First-principles data

Formula; Space group; System; Functional; Remark; Result
MgVO3; Cmcm; Se substituting for Mg, 1 in 8; DFT-r2SCAN; -; "net spin magnetic moment per cell 6 μ_B; maximum spin magnetic moment on a single atom 0.782 μ_B"
Y3CuSiSe7; P6_3; I_Se (site 2 of 3), 1 in 14; DFT-HSE06; doubtful; "net spin magnetic moment per cell 0.167 μ_B; maximum spin magnetic moment on a single atom 0.034 μ_B"
TaTe3; P2_1/m; neutral V_Te (site 5 of 6), 32-atom cell; r2SCAN0; doubtful: the moment doesn't fit the electron count, so bands are partly filled on this k-mesh; "net spin magnetic moment per cell 1 μ_B; maximum spin magnetic moment on a single atom 0.303 μ_B"
alpha-cristobalite GeO2; -; P_O, 1 in 16; DFT-PBEsol; -; "net spin magnetic moment per cell 1 μ_B; maximum spin magnetic moment on a single atom 0.467 μ_B"
Mg2Cd2ZnS5; Cm; Ag_Zn, 1 in 5; r2SCAN+D4; -; "net spin magnetic moment per cell 1 μ_B; maximum spin magnetic moment on a single atom 0.225 μ_B"
NaCl-type MnN; -; Bi_Mn, 1 in 16; DFT-HSE06; "not the ground state; doubtful"; net spin magnetic moment per cell 60 μ_B
La2Cl5At; Pm; neutral V_Cl (site 1 of 5), 32-atom cell; r2SCAN+rVV10; -; "net spin magnetic moment per cell 1 μ_B; maximum spin magnetic moment on a single atom 0.152 μ_B"
Na2Mn3Cl8; R-3m; F_Cl (3-fold site), 1 in 16; PBEsol+U; -; "net spin magnetic moment per cell 30 μ_B; maximum spin magnetic moment on a single atom 4.745 μ_B"
Ga2Te3; I4_1md; Ti_Ga, 1 in 12; DFT-PBEsol; -; "net spin magnetic moment per cell 1 μ_B; maximum spin magnetic moment on a single atom 0.758 μ_B"
MgCd4Te5; R3m; Bi_Te (site 4 of 5), 1 in 20; DFT-r2SCAN; doubtful: the moment doesn't fit the electron count, so bands are partly filled on this k-mesh; "net spin magnetic moment per cell 0.778 μ_B; maximum spin magnetic moment on a single atom 0.231 μ_B"
SnSi5N8; Pm; B_Si (site 5 of 5), 1 in 10; LMBJ; -; "net spin magnetic moment per cell 1 μ_B; maximum spin magnetic moment on a single atom 0.605 μ_B"
Al7P5As2; R3m; neutral Al_i, 56-atom cell; DFT (LDA); doubtful; "net spin magnetic moment per cell 0.000 μ_B; maximum spin magnetic moment on a single atom 0.000 μ_B"